Simulation summary

formula; symmetry; method; result
tetragonal LaIr₂Zn₂; P4/mmm; r²SCAN; atomic volume 18.9 A^3/atom
monoclinic HgScAlSiO₆; C2; DD-RSH-CAM with spin-orbit coupling; calculated energy band gap 5.15 eV
rhombohedral Pd₅Pt₃As₁₆; R-3; r²SCAN+rVV10; net spin moment 0.00 Bohr magnetons per atom
monoclinic V₂Mo₃O₁₂; C2/c; r²SCAN+U; "crystallographic density Dx 3.31 g cm⁻³; decomposition energy ΔEd (compound minus competing phases) 29 meV per atom"
monoclinic Mg₂InGaI₆; P2₁/m; r²SCAN+rVV10; net spin moment 0.00 Bohr magnetons per atom
rhombohedral BaPt₄Sb₆; R-3; r²SCAN+rVV10; atomic volume 24.6 A^3/atom
hexagonal LaZnAsO; P6₃mc; r²SCAN; atomic volume 19.6 A^3/atom
orthorhombic IrO₃; Pnna; HSE06; calculated energy band gap 1.08 eV